Computed values

At the PBEsol level, a (100) slab of zircon-type LaVO4 (d_slab = 7.5 Å) (remark: doubtful: it includes the strain energy of another functional's geometry) shows a surface energy of 0.46 J/m2.
At the PET-OMAD-S (machine-learned potential) level, a (11-20) slab of ordered CdSe0.5Te0.5 (P3m1) (d_slab = 6.7 Å) shows a surface energy of 0.26 J/m2.
At the PBEsol level, a (110) slab of cubic TiC (d_slab = 6.1 Å) (remark: doubtful: it includes the strain energy of another functional's geometry) shows a surface energy of 3.78 J/m2. In the lab, TiC (Fm-3m) shows a mean surface energy of 1.19 J/m² (polycrystal).
At the PBEsol level, the (100) surface of CaGaN (P4/nmm) (3.5 Å film) shows a surface energy of 1.02 J/m2.
According to r2SCAN, a (11-20) slab of Al2NP (R-3m) (d_slab = 7.8 Å) (remark: doubtful: it includes the strain energy of another functional's geometry) has a surface energy of 0.77 J/m2.
At the PBE+D3 level, a (010) slab of ordered Sn0.5Ge0.5O2 (Cmmm) (d_slab = 13.1 Å) (remark: doubtful: it includes the strain energy of another functional's geometry) shows a surface energy of 1.18 J/m2.
At the MS2 level, a (010) slab of ordered GeS0.5Te0.5 (Cm) (d_slab = 4.0 Å) (remark: doubtful: it includes the strain energy of another functional's geometry) shows a surface energy of 0.24 J/m2.
According to MACE-MPA-0+D3(BJ) (machine-learned potential), a (100) slab of MgTaNbO6 (P42nm) (d_slab = 4.8 Å) has a surface energy of 1.21 J/m2.